Computed values

Within r²SCAN, Cu on the Mo site at the (103)[010] symmetric tilt grain boundary in C11b MoSi2 (most energetically favourable site, 1 impurity atom per 0.99 nm²) is found to have a closest Cu-Si separation at the solute atom of 2.43 Å, a closest Cu-Mo separation at the solute atom of 2.97 Å, a Q_Bader(Cu solute) of -0.06 e and a V_Voronoi of the Cu solute of 13.5 Å3.